{"compound": "HgMn3S2Te2", "space_group": "R3m, No. 160", "method": "DFT (PBEsol)", "remark": "not the ground state", "net magnetic moment μ [μB/atom]": 1.81}
{"compound": "SrMoF6 (strontium molybdenum fluoride)", "space_group": "P312, No. 149", "system": "biaxial ε_∥ = +1.6%, (11-20) plane", "method": "HLE17", "net magnetic moment μ [μB/atom]": 0.25}
{"compound": "Fe-Ga compound Fe2Ga", "space_group": "I4/mcm, No. 140", "method": "WC", "net magnetic moment μ [μB/atom]": 1.54}
{"compound": "L10 IrMn", "space_group": "P4/mmm", "method": "r²SCAN+SOC", "net magnetic moment μ [μB/atom]": 0.00}
{"compound": "Mn-Fe-Zn compound MnFeZn4", "space_group": "P4/mmm, No. 123", "system": "uniaxial [100] strain of +1.6%, laterally clamped", "method": "r2SCAN meta-GGA", "net magnetic moment μ [μB/atom]": 1.09}
{"compound": "Cr-Fe-Al compound Cr3FeAl4", "space_group": "P4/mmm, No. 123", "method": "AM05", "remark": "not the ground state", "net magnetic moment μ [μB/atom]": 1.07}
{"compound": "GdScO2 (gadolinium scandium oxide)", "space_group": "R-3m, No. 166", "method": "DFT (PBEsol)", "net magnetic moment μ [μB/atom]": 1.74}
{"compound": "InMnGaF6 (indium manganese gallium fluoride)", "space_group": "P312, No. 149", "system": "biaxial ε_∥ = -3%, (0001) plane", "method": "AM05", "net magnetic moment μ [μB/atom]": 0.56}
{"compound": "Sc-Co-Pt-Ag compound ScCoPtAg", "space_group": "Pmmm, No. 47", "method": "optB88-vdW+SOC", "net magnetic moment μ [μB/atom]": 0.18}
{"compound": "gamma′-Ni3Al", "space_group": "Pm-3m", "system": "+2% uniaxial strain along [001], other dimensions held", "method": "LDA+SOC", "net magnetic moment μ [μB/atom]": 0.15, "measured": "unstrained Ni3Al (Pm-3m): saturation moment per atom = 0.0563 μB (magnetization measurement)"}
{"compound": "L12 VNi3", "method": "SCAN+rVV10", "net magnetic moment μ [μB/atom]": 0.27}
{"compound": "Co-Ni-Al compound CoNiAl2", "space_group": "P4/mmm, No. 123", "system": "cell parameters taken from CoNiZn2", "method": "OFR2", "net magnetic moment μ [μB/atom]": 0.22}